Computed values

r2SCAN meta-GGA run on LaAuBiSb (P4/nmm) finished: volume per atom = 27.5 A^3/atom
HSE06+D3 run on NaCu₃Te₂ (R-3m) finished: theoretical band gap E_g = 1.33 eV
r2SCAN meta-GGA run on U₆Co₉B₄ (P6/mmm) finished: net spin moment = 0.23 μB/atom
r2SCAN meta-GGA run on TiB₄CO₆ (F-43m) finished: net spin moment = 0.00 μB/atom
r2SCAN+rVV10 run on CaCl2 (Pbca) finished: theoretical band gap E_g = 6.12 eV [measured: CaCl2 (Pnnm): band gap 10.5 eV (single crystal, XPS and quantum yield)]
PBEsol+U+V run on VO (Pmmn), element: V finished: average U value from linear response theory = 5.88 eV, mean linear-response V (metal–ligand) = 0.70 eV, d character of the VBM (PBEsol+U+V) = 76 %
r2SCAN meta-GGA run on FeSc3O6 (Cm) finished: volume per atom = 12.3 A^3/atom
r2SCAN with spin-orbit coupling run on Na2AuAs (P3121) finished: r2SCAN valence-band split-off energy = 0.121 eV, VB-edge spin splitting Δ_v from r2SCAN = 10 meV, r2SCAN-calculated Rashba SOC parameter α of the VB edge = 0.17 eV Å, fraction of the valence-band-edge spin texture along a single axis (r2SCAN) = 98 %, overall weight of one spin axis in the VB-edge spin texture with the r2SCAN meta-GGA = 98 %
r2SCAN meta-GGA run on Zr₆RuSn₂ (P-3m1) finished: volume per atom = 21.9 A^3/atom
DFT (PBE) run on LaHSe (P6₃/mmc) finished: volume per atom = 19.8 A^3/atom
r2SCANh run on AlSbTe (Pm) finished: ΔH_f = -0.38 eV atom⁻¹
r2SCAN meta-GGA run on CuFe2O4 (I-4) finished: volume per atom = 13.0 A^3/atom